{"compound": "wurtzite aluminum nitride", "space_group": "No. 186", "system": "interstitial N paired with substitutional O on the N site (N_i–O_N)", "method": "HSE06", "remark": "O_N–N_i(+2) is lower with its parts further apart; the host may rearrange around O_N–N_i(+2)", "total magnetization for charge state q = +2 [μ_B]": 0}
{"compound": "zinc-blende InP", "space_group": "F-43m", "system": "Mg on In's site next to interstitial H", "method": "HSE06", "total magnetization for charge state q = 0 [μ_B]": 0}
{"compound": "α-alumina", "system": "substitutional Mg on the Al site paired with substitutional La on the Al site (Mg_Al–La_Al)", "method": "HSE06", "total magnetization for charge state q = 0 [μ_B]": 1, "total magnetization for charge state q = -1 [μ_B]": 0}
{"compound": "rutile SnO2", "space_group": "P42/mnm", "system": "N on O's site next to Sb on Sn's site", "method": "HSE06", "remark": "N_O–Sb_Sn(+6) may not be converged; the host may rearrange around N_O–Sb_Sn(+6)", "total magnetization for charge state q = +6 [μ_B]": 0}
{"compound": "zinc-blende cadmium telluride", "space_group": "No. 216", "system": "Te-site vacancy paired with substitutional As on the Te site (V_Te–As_Te)", "method": "HSE06", "total magnetization for charge state q = +1 [μ_B]": 0}
{"compound": "wurtzite zinc oxide", "space_group": "No. 186", "system": "substitutional Si on the Zn site paired with substitutional N on the O site (Si_Zn–N_O)", "method": "HSE06", "total magnetization for charge state q = +1 [μ_B]": 0}
{"compound": "3C-silicon carbide", "system": "substitutional B on the Si site paired with substitutional Al on the Si site (B_Si–Al_Si)", "method": "HSE06", "total magnetization for charge state q = 0 [μ_B]": 0, "total magnetization for charge state q = -1 [μ_B]": 1, "total magnetization for charge state q = -2 [μ_B]": 0}
{"compound": "m-hafnium oxide", "system": "interstitial N (N_i)", "method": "HSE06", "remark": "N_i(-3) can rearrange into a lower defect; the host may rearrange around N_i(-3); N_i can rearrange into a lower defect", "total magnetization for charge state q = -3 [μ_B]": 0}
{"compound": "baddeleyite (zirconia)", "system": "substitutional Ga on the Zr site paired with substitutional Ca on the Zr site (Ga_Zr–Ca_Zr)", "method": "HSE06", "remark": "the host may rearrange around Ca_Zr–Ga_Zr(+1); a lower state of Ca_Zr–Ga_Zr(+1) may be missing", "total magnetization for charge state q = +1 [μ_B]": 2}
{"compound": "HfSiO4 (hafnium silicate)", "space_group": "No. 141", "system": "O-site vacancy paired with substitutional La on the Hf site (V_O–La_Hf)", "method": "HSE06", "total magnetization for charge state q = +2 [μ_B]": 1, "total magnetization for charge state q = +1 [μ_B]": 0, "total magnetization for charge state q = -1 [μ_B]": 0, "total magnetization for charge state q = -2 [μ_B]": 1, "total magnetization for charge state q = -3 [μ_B]": 0}
{"compound": "2H-molybdenum disulfide", "space_group": "No. 194", "system": "substitutional Se on the S site paired with substitutional P on the S site (Se_S–P_S)", "method": "HSE06", "remark": "P_S–Se_S(-1) has its parts in two layers", "total magnetization for charge state q = -1 [μ_B]": 0}
{"compound": "rutile germanium dioxide", "space_group": "No. 136", "system": "substitutional Si on the Ge site paired with substitutional As on the Ge site (Si_Ge–As_Ge)", "method": "HSE06", "total magnetization for charge state q = +1 [μ_B]": 0, "total magnetization for charge state q = -1 [μ_B]": 0}